Calculated properties

formula; method; remark; result
CH3C(O)O/Ru(10-15) adsorption system; r²SCAN+rVV10//rev-vdW-DF2; the same calculation in rev-vdW-DF2 missed its lab check; formation energy (gas-phase references: CH4, H2O, H2) 0.41 eV
Mo(CH3)/Mo(110) adsorption system; RPBE//rev-vdW-DF2; the same calculation in rev-vdW-DF2 missed its lab check; formation energy referenced to solid Mo and gas-phase CH4 and H2 1.67 eV